Calculated properties

Within HSE06 with spin-orbit coupling where it matters, at 300 K, CuAu-ordered GaSb<sub>0.5</sub>As<sub>0.5</sub> is found to have a density-of-states mass of the holes in HSE06 of 0.23 mₑ.

Cd<sub>3</sub>BeSe<sub>4</sub> (I-42m) was studied in HSE06 with spin-orbit coupling where it matters, at 300 K, where its density-of-states mass of the holes in HSE06 equals 0.64 mₑ.

Cu<sub>2</sub>ZnSiTe<sub>2</sub>S<sub>2</sub> (C2) was studied in HSE06 with spin-orbit coupling where it matters, at 300 K, where its density-of-states mass of the holes in HSE06 equals 0.60 mₑ.

Within HSE06 with spin-orbit coupling where it matters, at 300 K, LaGeS<sub>3</sub> (P2<sub>1</sub>/c) is found to have a density-of-states mass of the holes in HSE06 of 1.12 mₑ.

Tl<sub>2</sub>HgSiSe<sub>4</sub> (I-42m) was studied in HSE06 with spin-orbit coupling where it matters, at 300 K, where its density-of-states mass of the holes in HSE06 equals 1.22 mₑ.

SrIn<sub>2</sub>As<sub>2</sub> (P6<sub>3</sub>/mmc) was studied in HSE06 with spin-orbit coupling where it matters, at 300 K, where its density-of-states mass of the holes in HSE06 equals 0.17 mₑ.

Zn<sub>2</sub>SnGeAs<sub>4</sub> (I-4) was studied in HSE06 with spin-orbit coupling where it matters, at 300 K, where its density-of-states mass of the holes in HSE06 equals 0.53 mₑ.

ordered CdSe<sub>0.5</sub>S<sub>0.5</sub> (Pna2<sub>1</sub>) (carriers: holes) was studied in HSE06 with spin-orbit coupling where it matters, at 300 K, where its density-of-states mass of the holes in HSE06 equals 1.03 mₑ.

Within HSE06 with spin-orbit coupling where it matters, at 300 K, Cu<sub>2</sub>In<sub>2</sub>Se<sub>3</sub>S (C2) is found to have a density-of-states mass of the holes in HSE06 of 0.90 mₑ.

Ga<sub>12</sub>Al<sub>3</sub>BiP<sub>16</sub> (I-43m) (carriers: holes) was studied in HSE06 with spin-orbit coupling where it matters, at 300 K, where its density-of-states mass of the holes in HSE06 equals 5.39 mₑ.

Within HSE06 with spin-orbit coupling where it matters, at 300 K, defect chalcopyrite Hg2SnSe4 (I-4) is found to have a density-of-states mass of the holes in HSE06 of 0.55 mₑ.

Cu<sub>2</sub>MgGeSe<sub>4</sub> (I-42m) was studied in HSE06 with spin-orbit coupling where it matters, at 300 K, where its density-of-states mass of the holes in HSE06 equals 0.87 mₑ.

Within HSE06 with spin-orbit coupling where it matters, at 300 K, BaCuSeF (P4/nmm) is found to have a density-of-states mass of the holes in HSE06 of 1.65 mₑ.

Cu2B2SeS3 (C2) was studied in HSE06 with spin-orbit coupling where it matters, at 300 K, where its density-of-states mass of the holes in HSE06 equals 0.74 mₑ.